Simulation summary

At the HSE level, the point defect Pb_{Au} in AuAgRb₂H₆ (I4/mmm) (1 in 4) (remark: doubtful) shows a computed maximum gap around the Fermi energy of 0.570 eV. At the r2SCAN+SOC level, the neutral point defect Va_{Ru} (14-fold site) in Ru₃MoV₂ (P4/mmm) (24-atom cell, from the pure elements) shows a ΔE_f of 1.70 eV. At the rev-vdW-DF2 level, InZn₂LaMg(100) surface (I4̄m2) (8.8 Å film) shows an electron work function of 3.80 eV. According to r²SCAN, Cl substituting for Se in Y2TeSe (R3m) (1 in 7) has an a-axis lattice constant of 4.093 Å, a unit-cell parameter c of 21.84 Å, a ⟨d⟩ from the doped site to its 6 NNs of 2.867 Å and a lattice volume change on a per-atom basis of -0.667 %. According to SOGGA11-X, the point defect Bi_{Te} in Ba₆S₅Te (C2/m) (1 in 4) (remark: doubtful: differences from other cells or methods may come from unequal k-meshes, smearings or other settings) has a maximum site-projected spin moment of 0.380 μB. According to GGA-PBEsol, the neutral point defect Va_{N} (site 1 of 3) in AlGaBN₃ (Cmc2₁) (24-atom cell) has a computed electronic gap between occupied and empty levels of 0.000 eV. According to B3LYP, AlIn₂PAs₂ (P3m1) has a computed maximum gap around the Fermi energy of 1.481 eV and a computed electronic gap between occupied and empty levels of 1.481 eV. At the r2SCAN+D3(BJ)-ATM+SOC level, WMg₃N₃(001) surface (Cmcm) (4.4 Å film) shows an electron affinity of 2.71 eV. According to r2SCAN+rVV10, W₂STe₃ (Pm) has an average DOS within approximately ±0.4 eV of the Fermi level of 0.218 states/eV per atom. At the GGA-PBEsol level, a neutral N vacancy in NaSr4B3N6 (Im-3m) (28-atom cell, from the pure elements) shows a ΔE_f of 3.89 eV. According to MEAM (force field), NiFe₃Mn (I4mm) has a volume per atom of 11.8 Å^3/atom. At the r²SCAN level, SrSb₂(110) surface (P2₁/m) (12.7 Å film) shows a computed band-gap energy of 0.00 eV.